Computed values

crystal & space group & system & functional & remark & result \\
\hline
wadsleyite (dimagnesium silicate) & Imma, no. 74 & Mn-on-Mg substitution (MnMg) (site 1 of 3), 1 in 8 & PBEsol+SOC & - & net μ$_{spin}$ per cell 4.999 Bohr magnetons; maximum local spin moment 4.414 Bohr magnetons; maximum absolute site-resolved orbital moment m$_{orb}$ 0.000 Bohr magnetons \\
LiBa$_{4}$Ta$_{3}$O$_{12}$ & Im$\bar{3}$m, no. 229 & neutral Li-on-Ta antisite defect (LiTa), 40-atom cell & r2SCAN+D3(BJ)-ATM & - & net μ$_{spin}$ per cell 4 Bohr magnetons; maximum local spin moment 0.843 Bohr magnetons \\
NaMoTl$_{2}$F$_{6}$ & Fm$\bar{3}$m, no. 225 & In-on-Tl substitution (InTl), 1 in 6 & r2SCAN+rVV10 & - & net μ$_{spin}$ per cell 9 Bohr magnetons; maximum local spin moment 1.963 Bohr magnetons \\
Ga$_{5}$Al$_{2}$N$_{5}$P$_{2}$ & P1, no. 1 & neutral missing Al atom (VAl) (4-fold site), 28-atom cell & r2SCAN+D3(BJ) & doubtful: the moment doesn't fit the electron count, so bands are partly filled on this k-mesh & net μ$_{spin}$ per cell 0.500 Bohr magnetons; maximum local spin moment 0.162 Bohr magnetons \\